{"formula": "YAg", "sg": "Cmcm", "xc": "PBEsol", "density of states within about 0.2 eV of the Fermi level [states/eV per atom]": 0.861, "mean Fermi velocity [10⁵ m/s]": 3.199}
{"formula": "HfTaTi2Si4", "sg": "Pmmm", "case": "at 12 GPa", "xc": "PBEsol", "density of states within about 0.2 eV of the Fermi level [states/eV per atom]": 0.505}